ordered MoSe0.25Te1.75 (space group P3m1), +0.5% (0001) biaxial strain
functional: r²SCAN
harmonic average of the effective mass of holes over crystal directions: 1.344 m0